First-principles data

[r2SCAN] plutonium trichloride, 2D form: heat of formation = -2.44 eV atom⁻¹
[PET-OMat-S (machine-learned potential)] U2Mn [#191]: heat of formation = 0.04 eV atom⁻¹
[PET-OMat-S (machine-learned potential)] Ga4AlB3As8 [Pmm2]: heat of formation = -0.07 eV atom⁻¹
[r2SCAN+D3(BJ)] SbGa2NAs2 [#44] (remark: doubtful: it includes the strain energy of another functional's geometry): heat of formation = 0.05 eV atom⁻¹